DFT results

Task: estimate the TPSS result for LaTh₂Ir₃Cd₃ [Amm2].
Answer: mean density of states in a window of roughly ±0.4 eV centred on E_F 0.657 states/eV per atom

Task: estimate the rSCAN result for Cd₃GeS₄ [R3m] (remark: doubtful).
Answer: mean density of states in a window of roughly ±0.4 eV centred on E_F 0.066 states/eV per atom

Task: estimate the r²SCAN result for CaHgP [P-62m].
Answer: mean density of states in a window of roughly ±0.4 eV centred on E_F 0.348 states/eV per atom

Task: estimate the r²SCAN result for SnSi3C2Ge2 [Pmm2] (under +3% of biaxial strain in the (001) plane (on the ordered crystal's own axes)).
Answer: mean density of states in a window of roughly ±0.4 eV centred on E_F 0.219 states/eV per atom

Q: What does PBE give for rock-salt niobium carbide?
A: The mean density of states in a window of roughly ±0.4 eV centred on E_F is 0.366 states/eV per atom.

Q: What does r²SCAN give for Co₃NiSi₈ [P1̄]?
A: The mean density of states in a window of roughly ±0.4 eV centred on E_F is 0.246 states/eV per atom.

Q: What does SCAN give for In₃Al₂GaAs₃Sb₃ [Cm]?
A: The mean density of states in a window of roughly ±0.4 eV centred on E_F is 0.068 states/eV per atom.

Task: estimate the vdW-DF-C09 result for a vanadium-for-Re substitution in cubic rhenium trioxide (1 in 8).
Answer: mean density of states in a window of roughly ±0.4 eV centred on E_F 0.221 states/eV per atom

Task: estimate the LDA result for P_O (next to 2 Ru and 1 W) in WRuO₄ [Cmmm] (12.5% P).
Answer: mean density of states in a window of roughly ±0.4 eV centred on E_F 0.357 states/eV per atom

Task: estimate the PBE result for nickel trialuminide (NiAl₃) [R3̄m].
Answer: mean density of states in a window of roughly ±0.4 eV centred on E_F 0.348 states/eV per atom

Task: estimate the r²SCAN result for Ca substituting for Sc in ScNi2 [Fd-3m] (1 in 8).
Answer: mean density of states in a window of roughly ±0.4 eV centred on E_F 0.758 states/eV per atom

Q: What does optB88-vdW give for filled skutterudite LaFe₄P₁₂?
A: The mean density of states in a window of roughly ±0.4 eV centred on E_F is 0.297 states/eV per atom.

Q: What does MS2 give for ordered Ge₁.₅Si₁.₅C [P3m1]?
A: The mean density of states in a window of roughly ±0.4 eV centred on E_F is 0.106 states/eV per atom.

Task: estimate the r²SCAN result for TiSnS₂Se₂ [P3m1].
Answer: mean density of states in a window of roughly ±0.4 eV centred on E_F 0.111 states/eV per atom

Task: estimate the LDA result for SrZrAs₂ [R3̄m].
Answer: mean density of states in a window of roughly ±0.4 eV centred on E_F 0.195 states/eV per atom

Task: estimate the LDA result for neutral Nᵢ in rock-salt zirconium nitride (32-atom cell).
Answer: mean density of states in a window of roughly ±0.4 eV centred on E_F 0.332 states/eV per atom